Computed values

orthorhombic SnSi₄C [Imm2], under an applied pressure of 8 GPa by DFT-HSE06 -> volume per atom 17 Å³ per atom
SC16 GaAs, ε_biax = +2.25% in the (111) plane by GFN1-xTB (tight binding) -> lowest optical-branch frequency at the BZ center (negative for an imaginary mode) 51.59 1/cm